First-principles data

r²SCAN predicts that Ca3Rh2As3 in Cmcm has a Bader partial charge averaged over Ca sites of 1.38 e, a Bader partial charge averaged over Rh sites of -0.75 e and a Bader partial charge averaged over As sites of -0.88 e.